Computed values

crystal, case, method, remark, "change in ionisation energy from the bare film (from the bulk band edge, mean of both faces) [eV]"
"slab model of the tetragonal Hf0.5Zr0.5O2 (110) surface (P42/nmc, free-standing, 6 cation layers)", "indexed using lattice parameters 3.6, 3.6 and 5.2 Å, alternating planes of hafnium and zirconium, uptake of 1 HCl per 26 Å² cell on each face", HSE06 on r²SCAN+rVV10 geometries, not checked against measurements; the bare film is only metastable; it may have no barrier to the lower form; sensitive to the arrangement of H; only metastable, -0.41